diamond cubic silicon (space group #227), Au–Na defect pair (Au_Si–Na_i), charge -2, atom: Na with 9 Si at 2.52 to 2.76 Å and 1 Au at 2.55 Å, part of the defect by PBEsol ΔSCF on r2SCAN geometries (remark: such values missed their lab check, which had only other elements; one k-point can split like atoms by about 0.3 eV) → core-level Na 1s binding-energy shift (relative to interstitial Na at charge +1) -1.53 eV
gas-phase ligand exchange Ni(Me-amd)2 + AlH3 → NiH(Me-amd) + AlH2(Me-amd), Me-amd: N,N'-dimethylacetamidinate by PBE0-D3(BJ)//ωB97X-D3(BJ) (remark: not checked against measurements; spin-contaminated) → transition-state enthalpy at 298 K (relative to the separated reactants, singlet path, step 1 of 2) -147.0 kJ/mol
entrance-channel complex for gas-phase formation of Ga(SiHClF)F2 from GaF3 and SiHCl by insertion, singlet spin state by r2SCAN-D4//ωB97X-D3(BJ) (remark: not checked against measurements) → enthalpy at 298 K relative to the separated reactants -150.9 kJ/mol
EtCp/Rh(100), lateral cell area: 1.82 nm² by r2SCAN+rVV10//rev-vdW-DF2 (remark: not checked against measurements; a forced packing, past saturation) → mean formation energy per adsorbate (3.9 per nm², against CH4(g) and H2(g)) 6.08 eV
CrO2Cl2(g) + (CH3)2NNH2(g) → CrO2(CH3N(CH3)NH)Cl(g) + HCl(g) by transition-state theory with Eckart tunneling on PBE0-D3(BJ)//ωB97X-D3(BJ) (remark: the same calculation in ωB97M-V missed its lab check on rates; part of the path wasn't followed, so the barrier may be higher) → log10 of the rate constant in cm³ molecule⁻¹ s⁻¹ (100 °C, high-pressure limit) -18.3, log10 of the rate constant in cm³ molecule⁻¹ s⁻¹ (200 °C, high-pressure limit) -17.8, log10 of the rate constant in cm³ molecule⁻¹ s⁻¹ (300 °C, high-pressure limit) -17.4, log10 of the rate constant in cm³ molecule⁻¹ s⁻¹ (400 °C, high-pressure limit) -17.1
amorphous In-Ga-Zn-O (In:Ga:Zn = 1:3:6), Ga atom (bonded to 4 O; 3.77 Å from the defect) at an O vacancy holding two H (charge 0; as two H on metals; the missing O was bonded to 4 Zn; nearest metals Zn at 1.8 Å, Zn at 2.1 Å, Zn at 2.4 Å, Zn at 2.8 Å and Ga at 3.4 Å) by r2SCAN (remark: not checked against measurements; a learned potential made the glass; with the core hole its sign may differ) → initial-state Ga 1s binding-energy shift (relative to its element's mean in the defect-free film) -0.20 eV, initial-state Ga 1s binding-energy shift (relative to the same atom without the defect) -0.03 eV
I adsorbed on free-standing single-layer 2H-MoSe2 by dielectric-dependent range-separated hybrid r2SCAN (remark: such values missed their lab check) → transition level above valence band (+1/0) 0.23 eV, transition level below conduction band (+1/0) 2.21 eV, transition level relative to the vacuum level (+1/0) -5.76 eV, transition level above valence band (0/-1) 1.43 eV, transition level below conduction band (0/-1) 1.00 eV, transition level relative to the vacuum level (0/-1) -4.55 eV
anatase (titanium dioxide), N–N defect pair (N_O–N_O), charge -1, spin 1/2, about C1 symmetry, nucleus: O with 3 Ti at 1.93 to 1.99 Å, 2.76 Å from the atom with the most spin by DD-PBE0 on HSE06 geometries (remark: this charge is never the stable one) → isotropic ¹⁷O hyperfine coupling a -8.34 MHz, axial ¹⁷O hyperfine coupling b (A∥ = a + 2b) -5.35 MHz, quadrupole coupling eQVzz/h of ¹⁷O -0.97 MHz, net spin on the atom (in its Voronoi cell) 0.033 electrons
the reaction SiH3N(CH3)2* → SiH2N(CH3)2* + H* on Si-terminated C54-TiSi2(111) precovered with 8.8 Si per nm², 1.36 nm² cell by rev-vdW-DF2 → Si-H distance in the transition state (breaking bond) 1.77 Å, magnitude of the transition state's imaginary frequency (rigid slab) 138 cm-1, net Bader charge on the adsorbate in the transition state -0.53 e, zero-point correction to the forward barrier -0.08 eV
InP (space group P63mc), wurtzite structure, in shear on (10-10) along [-12-10], other stresses relaxed by PBEsol → true shear stress (at 21% shear strain) 4.92 GPa, true shear stress (at 24.5% shear strain) 5.10 GPa, true shear stress (at 28% shear strain) 5.05 GPa, true shear stress (at 31.5% shear strain) 4.68 GPa
the reaction (CH3)3CNH2* → CH3C(CH2)(CH3)NH2* + H* on Ru(0001) precovered with 5.9 Cl per nm², 1.02 nm² cell by optB88-vdW//rev-vdW-DF2 (remark: the same calculation in rev-vdW-DF2 missed its lab check on clean surfaces' barriers; any barrier to entering the layer is left out) → energy of the transition state relative to the gas-phase reactant -0.46 eV
indium zinc oxide (amorphous, 1 In per 2 Zn), Zn atom (bonded to 4 O and 1 H; to 4 O without the defect; 1.81 Å from the defect) at interstitial H (charge -1; as H on metal; nearest metals Zn at 1.7 Å, Zn at 1.8 Å, In at 2.9 Å, Zn at 3.0 Å and Zn at 3.2 Å) by HSE06 on r2SCAN geometries (remark: such values missed their lab check; a learned potential made the glass; usually not the lowest form at this charge) → quadrupole coupling C_Q of ⁶⁷Zn -16.1 MHz
the gas-phase oxidative addition Mo(C6H6)(CO)2 + CH3CH2I → Mo(C2H5)(C6H6)I(CO)2 by PW6B95-D3(BJ)//ωB97X-D3(BJ) (remark: the same calculation in ωB97M-V missed its lab check on activation energies; backside and radical paths weren't searched) → activation enthalpy at 298 K (from separated reactants, singlet path) 8.0 kJ/mol
gaseous InF3(thf), name: trifluoro(tetrahydrofuran)indium by G0W0@ωB97X-D3(BJ)//ωB97X-D3(BJ) (remark: not checked against measurements) → binding energy of occupied level 14 (counted from the highest, with levels of like energy grouped) 18.6 eV, binding energy of occupied level 15 (counted from the highest, with levels of like energy grouped) 21.1 eV, binding energy of occupied level 16 (counted from the highest, with levels of like energy grouped) 25.3 eV, binding energy of occupied level 17 (counted from the highest, with levels of like energy grouped) 25.3 eV, binding energy of occupied level 18 (counted from the highest, with levels of like energy grouped) 26.4 eV, binding energy of occupied level 19 (counted from the highest, with levels of like energy grouped) 34.0 eV
H interstitial near the HfO2/GaN(0001) interface, GaN(0001) Ga-face/amorphous HfO2, interface 1, 1.3 Å into the HfO2, bonds to 1 O (q = +1), to 2 Hf (q = -1), E_F at E_V of GaN, chemical potential from H2 molecules by HSE06 (remark: one site in one model; not checked against measurements) → formation energy (charge +1) -2.93 eV
molybdenum (211) surface, bare before adsorption, with 16.5 × 10¹⁴ N atoms/cm² adsorbed, reaction N(g) → N(surface), A = 0.97 nm² per surface cell by r2SCAN+rVV10 (remark: this method missed its lab check; a rebuilt layer, which a real surface needn't reach; its electronic state is in doubt; r2SCAN+rVV10's magnetism here may be an artefact) → mean reaction energy (from zero up to this coverage) -6.15 eV
beta-gallium(III) oxide (space group #12), In–In defect pair (In_Ga–In_Ga), 0 charge state, on the gallium site with 6 oxygen neighbors between 1.94 and 2.07 Å by r2SCAN → Bader charge of O (mean over 2 atoms 1.5 Å from the defect's centre) -1.31 e, Bader charge of O (mean over 2 atoms 2.5 Å from the defect's centre) -1.29 e, Bader charge of O (mean over 2 atoms 2.6 Å from the defect's centre) -1.31 e, Bader charge of Ga (mean over 2 atoms 2.7 Å from the defect's centre) 2.00 e, Bader charge of O (mean over 4 atoms 3.4 Å from the defect's centre) -1.29 e, Bader charge of O (mean over 2 atoms 3.7 Å from the defect's centre) -1.30 e
polar o-Hf0.5Zr0.5O2 co-doped on the cation sublattice with Al (6.25%) and Ta (6.25%), (001) layer under equibiaxial strain of -2%, one Hf14Zr14Al2Ta2O64 special quasi-random cell, domain-wall-free switching through Pbcm with oxygen displaced across the cation layers by r2SCAN+rVV10 → mean travel of the anions relative to the cations 0.720 Å, effective charge of an anion over its travel -1.97 e
vapor-phase ligand metathesis of Co(CH2CHCH2)(CO)3 with Al(C2H5)3 giving Co(C2H5)(CO)3 and Al(CH2CHCH2)(C2H5)2 by transition-state theory with Eckart tunneling on ωB97M-V//ωB97X-D3(BJ) (remark: not checked against measurements; a lower saddle may exist) → log10 of the reaction probability per collision (100 °C, high-pressure limit) -14.8, log10 of the reaction probability per collision (200 °C, high-pressure limit) -13.1, log10 of the reaction probability per collision (300 °C, high-pressure limit) -12.1, log10 of the reaction probability per collision (400 °C, high-pressure limit) -11.3
wurtzite gallium nitride, Be–vacancy defect pair (Be_Ga–v_Ga), charge -1, spin 3/2, about C1 symmetry, nucleus: Ga with 4 N at 1.93 to 1.96 Å, 1.93 Å from the atom with the most spin by DD-PBE0 on HSE06 geometries → quadrupole coupling eQVzz/h of ⁶⁹Ga -12.7 MHz, net spin on the atom (in its Voronoi cell) -0.004 electrons
m-zirconium dioxide, Mo interstitial defect (Mo_i) by HSE06 (remark: a lower state may be missing; less sure for a partly filled d or f shell; a charge may not be stable; the host's gap may be too narrow; this method missed its lab check) → transition level above valence band (0/-1) 5.01 eV, transition level below conduction band (0/-1) 0.28 eV
Mo2C (space group Pbcn), interstitial Ga by RPBE on r2SCAN geometries (remark: not checked against measurements) → solution energy (against bulk Ga) 4.63 eV
an O vacancy with added 2 H near the interface of SiO2 on the polar faces of GaN, 1.4 Å into the amorphous SiO2 from interface 2, the N face, (000-1), of GaN against SiO2 by HISS (remark: one site in one model; a metastable level in HSE06; the passivant doesn't stay bonded at the defect; the defect moves or rebonds away from this site; a nearby site is lower; a lower state of another sort isn't counted; includes a wider rearrangement of the stack; the same calculation in HSE06 missed its lab check) → transition level above valence band of GaN (+4/+3) 1.39 eV
splitting of the Ge–N bond of GeF3-NH2 (a molecular model of the oxidised surface of germanium nitride) on reaction with HCl in water, 3 more waters included explicitly, 1 mol dm⁻³ etchant with its components already associated, proceeds associatively, not by the lowest path found by LC-ωPBE-D3(BJ)/SMD//B3LYP-D4 (remark: this method missed its lab check) → Gibbs energy barrier at 25 °C (largest rise from the reactants or any minimum reached first) 87.7 kJ/mol